Computed values

[DFT (PBEsol)] CoPt5Ni6 in Immm, No. 71, (001) slab, 11.2 Å slab: surface energy = 2.32 J m⁻²
[DFT (PBEsol)] Mg3PtAu2 in P4/mmm, No. 123, (110) slab, 11.2 Å slab: surface energy = 1.09 J m⁻²
[DFT (PBEsol)] HfTiMoNi in P4mm, No. 99, (110) slab, 4.5 Å slab: surface energy = 2.18 J m⁻²
[HSE12] TaRu3Ge2 in P4/mmm, (101) surface, 11.4 Å film (remark: doubtful: it includes the strain energy of another functional's geometry): surface energy = 1.96 J m⁻²
[DFT (PBEsol)] VRhAs in Pnma, No. 62, (100) slab, 9.1 Å slab: surface energy = 1.85 J m⁻²
[DFT (PBEsol)] Mg2RhNiSb2 in Ibam, No. 72, (010) slab, 18.6 Å slab: surface energy = 0.69 J m⁻²
[vdW-DF-cx] KHgTlTe in F-43m, (110) surface, 11.3 Å film (remark: doubtful: it includes the strain energy of another functional's geometry): surface energy = 0.42 J m⁻²
[DFT (r2SCAN)] BeCdSe2 in Pmc21, No. 26, (110) slab, 13.5 Å slab: surface energy = 0.32 J m⁻²